{"compound": "Cs3MnO2(SeO3)", "space_group": "#2", "method": "r²SCAN+U", "magnetization M [Bohr magnetons per atom]": 0.00}